AMSET without the carriers' screening of phonons (r²SCAN's bands fitted to HSE06's, with spin-orbit coupling) predicts that 1T-ZrS<sub>2</sub> (temperature: 600, bands: hse06, carriers: holes, doping: 19) has a p-type Seebeck coefficient S (10¹⁹ cm⁻³, 600 K, AMSET) of 437 uV/K, a peak thermoelectric power factor (PF) for holes calculated with AMSET at 600 K of 8.2 μW/(cm K²), a doping-optimised p-type AMSET power factor along the most favourable axis at 600 K of 11.2 μW/(cm K²), a ratio of the maximum p-type power factor along the best axis to the worst-axis power factor at the same carrier concentration (AMSET, 600 K) of 2.1 and a maximum p-type thermoelectric figure of merit at 600 K (assumed κ<sub>L</sub>) of 0.34.
AMSET without the carriers' screening of phonons (r²SCAN's bands fitted to HSE06's, with spin-orbit coupling) gives orthorhombic GaZnAgS<sub>3</sub> in No. 20 (temperature: 600, bands: hse06, carriers: holes, doping: 19) a p-type Seebeck coefficient S (10¹⁹ cm⁻³, 600 K, AMSET) of 498 uV/K, a peak thermoelectric power factor (PF) for holes calculated with AMSET at 600 K of 6.4 μW/(cm K²), a doping-optimised p-type AMSET power factor along the most favourable axis at 600 K of 7.7 μW/(cm K²), a ratio of the maximum p-type power factor along the best axis to the worst-axis power factor at the same carrier concentration (AMSET, 600 K) of 1.8 and a maximum p-type thermoelectric figure of merit at 600 K (assumed κ<sub>L</sub>) of 0.33.
AMSET without the carriers' screening of phonons (r²SCAN's bands fitted to HSE06's, without spin-orbit coupling) predicts that cubic InP in No. 216 (temperature: 600, bands: hse06, carriers: holes, doping: 19) has a p-type Seebeck coefficient S (10¹⁹ cm⁻³, 600 K, AMSET) of 439 uV/K, a peak thermoelectric power factor (PF) for holes calculated with AMSET at 600 K of 43.8 μW/(cm K²), a doping-optimised p-type AMSET power factor along the most favourable axis at 600 K of 43.8 μW/(cm K²), a ratio of the maximum p-type power factor along the best axis to the worst-axis power factor at the same carrier concentration (AMSET, 600 K) of 1.0 and a maximum p-type thermoelectric figure of merit at 600 K (assumed κ<sub>L</sub>) of 1.24.
AMSET without the carriers' screening of phonons (r²SCAN's bands fitted to HSE06's, without spin-orbit coupling) predicts that cubic Ca<sub>3</sub>SbN in No. 221 (temperature: 600, bands: hse06, carriers: holes, doping: 19) has a p-type Seebeck coefficient S (10¹⁹ cm⁻³, 600 K, AMSET) of 309 uV/K, a peak thermoelectric power factor (PF) for holes calculated with AMSET at 600 K of 8.8 μW/(cm K²), a doping-optimised p-type AMSET power factor along the most favourable axis at 600 K of 8.8 μW/(cm K²), a ratio of the maximum p-type power factor along the best axis to the worst-axis power factor at the same carrier concentration (AMSET, 600 K) of 1.0 and a maximum p-type thermoelectric figure of merit at 600 K (assumed κ<sub>L</sub>) of 0.39.
AMSET without the carriers' screening of phonons (r²SCAN's bands fitted to HSE06's, with spin-orbit coupling) predicts that sulvanite NbCu<sub>3</sub>Se<sub>4</sub> in No. 215 (temperature: 600, bands: hse06, carriers: holes, doping: 19) has a p-type Seebeck coefficient S (10¹⁹ cm⁻³, 600 K, AMSET) of 438 uV/K, a peak thermoelectric power factor (PF) for holes calculated with AMSET at 600 K of 31.8 μW/(cm K²), a doping-optimised p-type AMSET power factor along the most favourable axis at 600 K of 31.8 μW/(cm K²), a ratio of the maximum p-type power factor along the best axis to the worst-axis power factor at the same carrier concentration (AMSET, 600 K) of 1.0 and a maximum p-type thermoelectric figure of merit at 600 K (assumed κ<sub>L</sub>) of 1.15.
AMSET without the carriers' screening of phonons (r²SCAN's bands fitted to HSE06's, with spin-orbit coupling) gives ZnIn2SnP4 in I-4 (temperature: 600, bands: hse06, carriers: holes, doping: 19) a p-type Seebeck coefficient S (10¹⁹ cm⁻³, 600 K, AMSET) of 416 uV/K, a peak thermoelectric power factor (PF) for holes calculated with AMSET at 600 K of 42.4 μW/(cm K²), a doping-optimised p-type AMSET power factor along the most favourable axis at 600 K of 42.8 μW/(cm K²), a ratio of the maximum p-type power factor along the best axis to the worst-axis power factor at the same carrier concentration (AMSET, 600 K) of 1.0 and a maximum p-type thermoelectric figure of merit at 600 K (assumed κ<sub>L</sub>) of 1.13.
AMSET without the carriers' screening of phonons (r²SCAN's bands fitted to HSE06's, with spin-orbit coupling) gives rhombohedral AlSiTe in No. 166 a p-type Seebeck coefficient S (10¹⁹ cm⁻³, 600 K, AMSET) of 308 uV/K and an intrinsic hole–polar-phonon scattering rate at 600 K of 38.6 per ps.
AMSET without the carriers' screening of phonons (r²SCAN's bands fitted to HSE06's, with spin-orbit coupling) predicts that tetragonal Mg<sub>4</sub>TeSe<sub>2</sub>S in No. 115 has a p-type Seebeck coefficient S (10¹⁹ cm⁻³, 600 K, AMSET) of 511 uV/K, an intrinsic hole–polar-phonon scattering rate at 600 K of 322.0 per ps and a relative contribution of polar optical phonons to hole scattering in the pure crystal at 600 K of 75 %.
AMSET, without screening, in r²SCAN with spin-orbit coupling predicts that kawazulite (Bi<sub>2</sub>Te<sub>2</sub>Se) (temperature: 600, carriers: holes, doping: 19) has a p-type Seebeck coefficient S (10¹⁹ cm⁻³, 600 K, AMSET) of 66 uV/K.
AMSET without the carriers' screening of phonons (r²SCAN's bands fitted to HSE06's, with spin-orbit coupling) gives rhombohedral As<sub>2</sub>Te<sub>2</sub>Se in No. 166 a p-type Seebeck coefficient S (10¹⁹ cm⁻³, 600 K, AMSET) of 421 uV/K and an intrinsic hole–polar-phonon scattering rate at 600 K of 85.2 per ps.
AMSET without the carriers' screening of phonons (r²SCAN's bands fitted to HSE06's, with spin-orbit coupling) gives orthorhombic Zn<sub>2</sub>HgTe<sub>3</sub> in No. 44 (temperature: 600, bands: hse06, carriers: holes, doping: 19) a p-type Seebeck coefficient S (10¹⁹ cm⁻³, 600 K, AMSET) of 356 uV/K, a peak thermoelectric power factor (PF) for holes calculated with AMSET at 600 K of 12.0 μW/(cm K²), a doping-optimised p-type AMSET power factor along the most favourable axis at 600 K of 13.8 μW/(cm K²), a ratio of the maximum p-type power factor along the best axis to the worst-axis power factor at the same carrier concentration (AMSET, 600 K) of 1.3 and a maximum p-type thermoelectric figure of merit at 600 K (assumed κ<sub>L</sub>) of 0.48.
AMSET without the carriers' screening of phonons (r²SCAN's bands fitted to HSE06's, with spin-orbit coupling) predicts that Ge4SeS3 in P-1 has a p-type Seebeck coefficient S (10¹⁹ cm⁻³, 600 K, AMSET) of 435 uV/K, an intrinsic hole–polar-phonon scattering rate at 600 K of 127.2 per ps, a relative contribution of polar optical phonons to hole scattering in the pure crystal at 600 K of 89 % and an AMSET-predicted p-type electrical conductivity at a carrier density of 10¹⁹ cm⁻³ and T = 600 K of 18 S/cm.